Calculated properties

ZrHF$_{3}$ + BH$_{3}$ → ZrH$_{2}$F$_{2}$ + BH$_{2}$F (gas-phase ligand exchange) by ωB97X-D3(BJ) -> distance between the newly bonded Zr and H atoms in the first product 1.85 Å, Zr-H Mayer BO (bond formed, product 1) 0.96, q_Zr (Hirshfeld, product 1) 0.87 e, r_B–F (new bond in product 2) 1.32 Å, B–F Mayer bond order in the second product (new bond) 1.21, B Hirshfeld charge (product 2) 0.26 e